Computed values

| Compound | System | Functional | Remark | log10 of the net rate per site in s⁻¹ at 150 °C, ignoring competing reactions | log10 of the net rate per site in s⁻¹ at 250 °C, ignoring competing reactions | log10 of the net rate per site in s⁻¹ at 350 °C, ignoring competing reactions |
|---|---|---|---|---|---|---|
| a-SiO2 slab with 4.1 surface OH per nm² | reaction O-[C4H12NSi]* + HfCp(NMe2)3 → O-Hf(C5H5)(NMe2)2* + [C4H12NSi]NMe2 (HfCp(NMe2)3 = (cyclopentadienyl)tris(dimethylamido)hafnium) at a full inhibitor layer of bis(dimethylamino)dimethylsilane (bound by SiMe2(NMe2)2 + H* → SiC4H12N* + C2H7N; 2.1 per nm²), in-plane cell area 1.45 nm², pressure of the gas 10 Pa | transition-state theory on rev-vdW-DF2//r2SCAN+rVV10 | not checked against measurements; an unconfirmed saddle; one patch of a glass that a learned potential made; the slab has a lower form; with estimated vibrations | -28.1 | -23.8 | -20.8 |